With rev-vdW-DF2, we obtain for the reaction CH3OH* → CH2OH* + H* on Ru(0001) precovered with 1.3 PhEt per nm² (1.59 nm² cell, PhEt: ethylbenzene) (remark: this method missed its lab check on clean surfaces' barriers; the clean surface's cell may differ in width) a TS energy shift, covered minus clean surface, gas-referenced of 0.24 eV.